Computed values

HSE06 (relaxed in HSE06) + transition-state theory with r2SCAN prefactors predicts that interstitial H in amorphous Ga-Zn oxide (Ga:Zn = 1:2) (mean over samples) (remark: a learned potential made the glass; the activation energy is too high, to judge by measurements) has a log10 of the defect diffusion coefficient in cm²/s at 100 °C, with the Fermi level at the CBM and trapping at charge -1 of -18.9 and a log10 of the defect diffusion coefficient in cm²/s at 200 °C, with the Fermi level at the CBM and trapping at charge -1 of -15.2. DD-PBE0 + transition-state theory with r2SCAN prefactors predicts that interstitial hydrogen in amorphous indium gallium zinc oxide (In:Ga:Zn = 5:1:3) (average of all samples) (remark: a learned potential made the glass; the activation energy is too high, to judge by measurements) has a log10 of the defect diffusion coefficient in cm²/s for charge state +1 at 100 °C of -19.1, a log10 of the defect diffusion coefficient in cm²/s for charge state +1 at 200 °C of -15.4 and a log10 of the defect diffusion coefficient in cm²/s for charge state +1 at 300 °C of -12.9. HSE06 (relaxed in HSE06) + transition-state theory with r2SCAN prefactors gives interstitial H in amorphous In-Ga-Mg oxide (In:Ga:Mg = 1:1:1) (154-atom sample no. 2) (remark: a learned potential made the glass; the activation energy is too high, to judge by measurements on In-Ga-Zn oxides) a log10 of the defect diffusion coefficient in cm²/s for charge state +1 at 100 °C of -15.0, a log10 of the defect diffusion coefficient in cm²/s for charge state +1 at 200 °C of -12.4, a log10 of the defect diffusion coefficient in cm²/s for charge state +1 at 300 °C of -10.8 and a log10 of the defect diffusion coefficient in cm²/s for charge state +1 at 400 °C of -9.6. HSE06 (relaxed in HSE06) + transition-state theory with r2SCAN prefactors gives interstitial H in amorphous In-Ge oxide (In:Ge = 5:1) (155-atom sample no. 5) (remark: a learned potential made the glass; the activation energy is too high, to judge by measurements on In-Ga-Zn oxides) a log10 of the defect diffusion coefficient in cm²/s for charge state +1 at 100 °C of -17.8, a log10 of the defect diffusion coefficient in cm²/s for charge state +1 at 200 °C of -14.5, a log10 of the defect diffusion coefficient in cm²/s for charge state +1 at 300 °C of -12.4 and a log10 of the defect diffusion coefficient in cm²/s for charge state +1 at 400 °C of -10.8. HISS + transition-state theory with r2SCAN prefactors predicts that interstitial hydrogen in amorphous indium gallium zinc oxide (In:Ga:Zn = 1:1:4) (156-atom supercell, sample 2) (remark: a learned potential made the glass; the activation energy is too high, to judge by measurements) has a log10 of the defect diffusion coefficient in cm²/s for charge state +1 at 100 °C of -19.7. HISS + transition-state theory with r2SCAN prefactors gives H interstitial in low-density amorphous InGaZnO₄ (5.24 g/cm³) (168-atom supercell, sample 2) (remark: a learned potential made the glass; the activation energy is too high, to judge by measurements) a log10 of the defect diffusion coefficient in cm²/s at 400 °C, with the Fermi level at the CBM and trapping at charge -1 of -10.2.